crystal & case & functional & remark & Gibbs energy of the product complex relative to the separated reactants (25 °C) [kJ/mol] \\
\hline
the aqueous cleavage of the Zr-O bond of Zr(OSiH3)2(OH)-OSiH3 (a cluster model of a silicate of Zr) by HF & 3 further explicit waters, etchant at 1 mol/L, a path on which the metal first binds the new group & ωB97M-V/SMD//B3LYP-D4 & this method missed its lab check; includes the metal's uptake of water; the metal may hold too few waters; forms with a further bridge, which can be much lower, were left out & -42.8 \\
breaking of the Si-Ge bond in a cluster model of SiGe, SiH2(GeH3)-GeH3, on reaction with OH⁻ in the aqueous phase & 1 extra explicit H2O, 1 M etchant, associative mechanism & PBE0-D3(BJ)/SMD//B3LYP-D4 & this method missed its lab check; with so few waters the separated reactants lie too high, so the etchant seems too reactive & -53.3 \\
the aqueous cleavage of the Sn-O bond of Sn(OH)2F-OSn(OH)3 (a cluster model of SnO2) by H2O2 (keeping its O-O bond) & 3 further explicit waters, etchant at 1 mol/L, a path on which the metal first binds the new group & LC-ωPBE-D3(BJ)/SMD//B3LYP-D4 & this method missed its lab check; includes the metal's uptake of water; the metal may hold too few waters; forms with a further bridge, which can be much lower, were left out & -59.6 \\
borosilicate glass B-O scission by HF (aqueous, cluster model BF2-OSi(OH)3) & associative attack at 1 molar etchant, with 3 more water molecules included explicitly & LC-ωPBE-D3(BJ)/SMD//B3LYP-D4 & this method missed its lab check & -43.2 \\
aqueous-phase scission of the gallium–phosphorus bond in Ga(OH)2(H2O)-PH2 (a molecular model for GaP) by HF & +1 explicit H₂O, etchant 1 mol/L, metal coordinates the incoming group first & LC-ωPBE-D3(BJ)/SMD//B3LYP-D4 & this method missed its lab check; includes the metal's uptake of water; the metal may hold too few waters & -15.5 \\
the aqueous oxidation of the Si-C bond of Si(OH)F2-CH2SiH3 (a cluster model of SiC or SiCO) by H2O2 with F⁻ & 3 further explicit waters, etchant at 1 mol/L, its parts already together, multistep oxidation & LC-ωPBE-D3(BJ)/SMD//B3LYP-D4 & this method missed its lab check & -316.6 \\
hydrolysis of the Ge-Ge bond in Ge(OH)2F-GeH3 (a cluster model of germanium) in aqueous solution & in neat water with 3 additional explicit waters, associative route & r²SCAN-D4/SMD//B3LYP-D4 & this method missed its lab check; a structure keeps a stray imaginary mode & 22.6 \\
aqueous H3PO4 attack breaking the Si-O bond of Si(C2H5)(OH)2-OSiH3 (cluster model of a low-k dielectric film or a silane monolayer) & associative attack at 1 molar etchant, with 3 more water molecules included explicitly & ωB97M-V/C-PCM//B3LYP-D4 & this method missed its lab check & 26.1 \\
Si-O bond breaking by H2O, with assistance from H3PO4, in the water-solvated SiF3-OSi(OH)F2 cluster model of SiO2 & associative attack at 1 molar etchant, with 3 more water molecules included explicitly & r²SCAN-D4/SMD//B3LYP-D4 & this method missed its lab check & 10.6 \\
breaking of the Si-Ge bond in a cluster model of SiGe, Si(GeH3)(OH)F-GeH3, on reaction with OH⁻ in the aqueous phase & associative attack at 1 molar etchant, with 3 more water molecules included explicitly & PBE0-D3(BJ)/SMD//B3LYP-D4 & this method missed its lab check & -106.0 \\
the aqueous cleavage of the Si-B bond of SiF3-BH3⁻ (a cluster model of boron-doped silicon) by F⁻ & 3 further explicit waters, etchant at 1 mol/L, associative path & PBE0-D3(BJ)/SMD//B3LYP-D4 & this method missed its lab check; continuum solvation is poor at so high a charge & -52.0 \\
NH2O⁻-induced Si–Si cleavage of Si(SiH3)3-SiH3 in water (cluster model for Si) & associative attack at 1 molar etchant, with 3 more water molecules included explicitly & PBE0-D3(BJ)/SMD//B3LYP-D4 & this method missed its lab check & -7.8 \\